At the GFN1-xTB (tight binding) level, AlInP₂ (space group P3m1) (-2.25% strain along [0001], no Poisson relaxation) shows a strain energy of 5.292 meV/atom and a uniaxial stress (tension positive) of -3.212 GPa.
According to r2SCAN meta-GGA, tetragonal TiSrO₃ ([110]–[001] shear strain: +1.2%) has a strain energy of 0.547 meV/atom and a σ_shear of 1.298 GPa.
At the r2SCAN meta-GGA level, AgCuMgSnTe4 (space group I-4) (+2% uniaxial strain along [001]) shows a strain energy of 1.147 meV/atom and a uniaxial stress (tension positive) of 0.592 GPa.
According to PET-MAD-S 1.6+D3(BJ) (machine-learned potential), bixbyite In2O3 (space group Ia-3) (+3% biaxial strain in the (111) plane, other dimensions held) has a strain energy of 25.27 meV/atom and an average of the two in-plane principal stresses (tension taken as positive) of 9.641 GPa.
At the r2SCAN meta-GGA level, TiSc₄O₈ (space group C2/m) (-1.5% isotropic strain within the (010) plane) shows a strain energy of 4.708 meV/atom and an average of the two in-plane principal stresses (tension taken as positive) of -4.182 GPa.
At the r2SCAN meta-GGA level, Cd₄S₃Se (space group I4/mmm) (uniaxial strain ε = +1% along [100]) shows a strain energy of 0.644 meV/atom and a uniaxial stress (tension positive) of 0.970 GPa.
According to PET-MAD-S 1.6 (machine-learned potential), BaCdIn3 (space group I-4m2) (+1% uniaxial strain along [100]) has a strain energy of 0.391 meV/atom and a uniaxial stress (tension positive) of 0.469 GPa.
At the DFT (PBEsol) level, Fr₂AsCl₅ (space group I4mm) (+1.5% isotropic strain within the (001) plane) shows a strain energy of 0.703 meV/atom and an average of the two in-plane principal stresses (tension taken as positive) of 0.197 GPa.
At the DFT (PBEsol) level, MgBaB₂O₅ (space group C2) (-1% isotropic strain within the (100) plane) shows a strain energy of 0.859 meV/atom and an average of the two in-plane principal stresses (tension taken as positive) of -1.077 GPa.
At the r2SCAN meta-GGA level, InGa₂AsSb₂ (space group Imm2) (uniaxial strain ε = +1.5% along [001]) shows a strain energy of 1.191 meV/atom and a uniaxial stress (tension positive) of 0.908 GPa.
According to DFT (PBEsol), AgAlS2 (space group R-3m) (+1% biaxial strain in the (0001) plane) has a strain energy of 1.434 meV/atom and an average of the two in-plane principal stresses (tension taken as positive) of 1.291 GPa.
According to DFT (PBEsol), Al₂InP₂As (space group P3m1) (+4.5% biaxial strain parallel to (101̄0), zero out-of-plane strain) has a strain energy of 46.48 meV/atom and an average of the two in-plane principal stresses (tension taken as positive) of 6.603 GPa.
According to MACE-MPA-0 (machine-learned potential), SrBaAsI (space group R3m) (+1.6% isotropic strain within the (112̄0) plane) has a strain energy of 2.429 meV/atom and an average of the two in-plane principal stresses (tension taken as positive) of 0.566 GPa.
At the PET-OMat-S (machine-learned potential) level, NaSbSe₂ (space group R3̄m) (+1.5% biaxial strain parallel to (112̄0), zero out-of-plane strain) shows a strain energy of 2.928 meV/atom and an average of the two in-plane principal stresses (tension taken as positive) of 1.136 GPa.
At the DFT (PBEsol) level, M-YTaO4 (space group C2/c) (+2% uniaxial strain along [100]) shows a strain energy of 2.818 meV/atom and a uniaxial stress (tension positive) of 3.602 GPa.
According to PBEsol+D3, beta-HgS (space group F4̄3m) (+1% strain along [001], no Poisson relaxation) has a strain energy of 0.582 meV/atom and a uniaxial stress (tension positive) of 0.765 GPa.
At the r2SCAN meta-GGA level, Al₂Ga₃As₃P₂ (space group Cm) ([001]–[010] shear strain: +2.25%) shows a strain energy of 2.178 meV/atom and a σ_shear of 1.423 GPa.
At the BEEF-vdW level, open-framework Si (Si24) (space group Cmcm) (+1.6% uniaxial strain along [010], other dimensions held) shows a strain energy of 3.225 meV/atom and a uniaxial stress (tension positive) of 2.969 GPa.
According to AM05, GeS₂ (space group I4̄2d) (+2.4% isotropic strain within the (110) plane) has a strain energy of 3.295 meV/atom and an average of the two in-plane principal stresses (tension taken as positive) of 0.894 GPa.
According to PET-MAD-S 1.6 (machine-learned potential), Ag (uniaxial strain ε = -1% along [110]) has a strain energy of 0.502 meV/atom and a uniaxial stress (tension positive) of -0.938 GPa.
According to PET-MAD-S 1.6 (machine-learned potential), Al₅C₃N (space group P6₃mc) (-1.5% isotropic strain within the (101̄0) plane) has a strain energy of 5.710 meV/atom and an average of the two in-plane principal stresses (tension taken as positive) of -5.483 GPa.
According to TPSS, Mg4GeSe5 (space group I4/m) (+1.5% biaxial strain in the (001) plane, other dimensions held) has a strain energy of 3.201 meV/atom and an average of the two in-plane principal stresses (tension taken as positive) of 2.215 GPa.
According to GAM, BaO₂ (space group Cmcm) (uniaxial strain ε = -3.6% along [010]) has a strain energy of 0.792 meV/atom and a uniaxial stress (tension positive) of -0.188 GPa.
According to PET-OMAD-S (machine-learned potential), TaNO (space group I41md) (-1.5% biaxial strain in the (001) plane) has a strain energy of 6.189 meV/atom and an average of the two in-plane principal stresses (tension taken as positive) of -5.008 GPa.